{"formula": "reaction RuOF4(g) + 3 H2(g) → Ru(s) + H2O(g) + 4 HF(g)", "xc": "optB88-vdW//rev-vdW-DF2", "remark": "this method missed its lab check, putting depositions too far uphill", "E_elec(products) − E_elec(reactants) [eV]": -4.37, "Gibbs free energy change at 200 °C for gaseous reactants and products each at 1 bar [eV]": -4.78, "Gibbs free energy change at 300 °C for gaseous reactants and products each at 1 bar [eV]": -4.96, "Gibbs free energy change at 400 °C for gaseous reactants and products each at 1 bar [eV]": -5.13}
{"formula": "the reaction Mo((CH3)3CN)2(N(CH3)2)2(g) + 6 O2(g) → Mo(s) + 12 CO(g) + 15 H2(g) + 2 N2(g)", "xc": "rev-vdW-DF2", "remark": "this method missed its lab check, putting depositions too far uphill", "E_elec(products) − E_elec(reactants) [eV]": -3.23, "Gibbs free energy change at 200 °C for gaseous reactants and products each at 1 bar [eV]": -21.21, "Gibbs free energy change at 300 °C for gaseous reactants and products each at 1 bar [eV]": -24.21, "Gibbs free energy change at 400 °C for gaseous reactants and products each at 1 bar [eV]": -27.23}
{"formula": "reaction IrCp(CO)2(g) + 9/4 H2(g) → Ir(s) + 3/4 CpH(g) + 2 CO(g) + 5/4 CH4(g)", "xc": "RPBE//rev-vdW-DF2", "remark": "this method missed its lab check, putting depositions too far uphill", "E_elec(products) − E_elec(reactants) [eV]": -0.39, "Gibbs free energy change at 200 °C for gaseous reactants and products each at 1 bar [eV]": -0.85, "Gibbs free energy change at 300 °C for gaseous reactants and products each at 1 bar [eV]": -0.99, "Gibbs free energy change at 400 °C for gaseous reactants and products each at 1 bar [eV]": -1.13}
{"formula": "reaction Rh(CH2CHCH2)3(g) + 3/2 CH3CH(CH3)OH(g) → Rh(s) + 3/2 CH3C(CH3)O(g) + 3 CH3CHCH2(g), per Rh atom deposited", "xc": "optB88-vdW//rev-vdW-DF2", "remark": "this method missed its lab check, putting depositions too far uphill", "E_elec(products) − E_elec(reactants) [eV]": -0.92, "Gibbs free energy change at 200 °C for gaseous reactants and products each at 1 bar [eV]": -2.98, "Gibbs free energy change at 300 °C for gaseous reactants and products each at 1 bar [eV]": -3.38, "Gibbs free energy change at 400 °C for gaseous reactants and products each at 1 bar [eV]": -3.77}
{"formula": "the reaction Ni(CH2CHCH2)Cp(g) + 2 SiH4(g) → NiSi2(s) + 8/5 CpH(g) + 21/5 H2(g)", "xc": "RPBE//rev-vdW-DF2", "remark": "this method missed its lab check, putting depositions too far uphill", "E_elec(products) − E_elec(reactants) [eV]": -1.19, "Gibbs free energy change at 200 °C for gaseous reactants and products each at 1 bar [eV]": -2.81, "Gibbs free energy change at 300 °C for gaseous reactants and products each at 1 bar [eV]": -3.10, "Gibbs free energy change at 400 °C for gaseous reactants and products each at 1 bar [eV]": -3.41}